| formula | symmetry | case | functional | remark | result | experiment |
|---|---|---|---|---|---|---|
| Sr2RuGaO6 | Fm-3m | - | r2SCAN | not the ground state | mean electron effective mass 1.15 electron masses | - |
| Na₃H₂At | I4/mmm, No. 139 | - | r2SCAN | without LO-TO splitting | highest zone-center phonon frequency 776 cm⁻¹ | - |
| ordered Mg₀.₅Cd₀.₅HOF | Pm, No. 6 | - | mTASK | - | calculated band gap 5.46 eV | - |
| Bi₂Te₅ | Fdd2, No. 43 | - | PBEsol | - | lowest optical phonon at the zone centre (negative if imaginary) 18.27 cm⁻¹ | - |
| Lu₃O₄Br | P4/mmm, No. 123 | - | r2SCAN | doubtful | hole mass (harmonic mean over directions) 1.184 m_e | - |
| ordered InP₀.₈Sb₀.₂ | I4̄m2, No. 119 | -3% (001) biaxial strain | r2SCAN | without LO-TO splitting | highest zone-center phonon frequency 338 cm⁻¹ | - |
| CrRh | Pmma | - | HSE03 | without LO-TO splitting | highest zone-center phonon frequency 265 cm⁻¹ | - |
| Cd₃Zn₃S₂Te₄ | Cm, No. 8 | +1% (001) biaxial strain | r2SCAN | - | lowest optical phonon at the zone centre (negative if imaginary) 24.99 cm⁻¹ | - |
| Au₃TaSSe₃ | R3m, No. 160 | - | r2SCAN | - | mean electron effective mass 0.20 electron masses | - |
| tetragonal VIr | - | +0.5% (100) biaxial strain | MACE-MPA-0 (machine-learned potential) | - | lowest optical phonon at the zone centre (negative if imaginary) 97.33 cm⁻¹ | - |
| ordered K₀.₅Rb₁.₅PdH₂ | Amm2, No. 38 | - | PBEsol | - | volume 22.2 Å³ per atom | - |
| Ge₃Si₄ | R3̄m, No. 166 | - | optPBE-vdW | doubtful: it includes the strain energy of another functional's geometry | formation energy 0.03 eV per atom | - |
| half-Heusler ZrRuTe | - | - | HSE06 | - | calculated band gap 1.90 eV | - |
| CuAu-ordered CuAlSe₂ | - | - | r²SCAN+D3(BJ) | - | calculated band gap 1.58 eV | CuAlSe2 (chalcopyrite, I-42d): band gap 2.67 eV |
| HfRuI₂Br₄ | C2/m, No. 12 | - | PET-MAD-S 1.6+D3(BJ) (machine-learned potential) | - | formation energy -1.22 eV per atom | - |
| W₂GaC | R3m, No. 160 | -1.2% (0001) biaxial strain | r2SCAN | - | lowest optical phonon at the zone centre (negative if imaginary) 81.69 cm⁻¹ | - |
| NbTi5C6 | P-3m1 | +3% uniaxial strain along [0001], other dimensions held | GFN1-xTB (tight binding) | - | lowest optical phonon at the zone centre (negative if imaginary) 87.06 cm⁻¹ | - |
| AgHg₂BSe₂S₂ | Pmn2₁, No. 31 | - | PBEsol+D3(BJ) | doubtful: it includes the strain energy of another functional's geometry | formation energy -0.21 eV per atom | - |
| MgBi₂O₄ | C2/m, No. 12 | - | HSE06 | - | calculated band gap 3.23 eV | - |
| ordered Si₀.₅Ge₀.₅TeI | P1̄, No. 2 | - | r²SCAN+D3(BJ) | - | volume 36.2 Å³ per atom | - |
| VRu₃ | P6₃/mmc, No. 194 | - | r2SCAN | - | lowest optical phonon at the zone centre (negative if imaginary) -90.09 cm⁻¹ | - |
| CdZn3O4 | Pmm2 | - | r2SCAN | - | formation energy -1.49 eV per atom | - |
| ordered ZnS₀.₄Se₀.₄Te₀.₂ | R3m, No. 160 | -1.5% (101̄0) biaxial strain | MACE-MPA-0 (machine-learned potential) | - | volume 23.0 Å³ per atom | - |
| Ba₂MnO₂Cl₂ | I4/mmm, No. 139 | - | r²SCAN+rVV10 | not the ground state | lowest optical phonon at the zone centre (negative if imaginary) 73.76 cm⁻¹ | - |